Q: What does ωB97X give for CdAgCuGeTe4 in C2, no. 5 (remark: doubtful: it includes the strain energy of another functional's geometry)?
A: The energy of mixing from Cu2CdGeTe4 and Ag2CdGeTe4 in the I-42m structure is 0.996 meV/atom.

Task: estimate the mBEEF result for the point defect S(Cl) (site 2 of 4) in Sc5CCl8 in C2/m, no. 12 (site fraction 1/16) (remark: doubtful: it includes the strain energy of another functional's geometry).
Answer: substitution energy 0.3 eV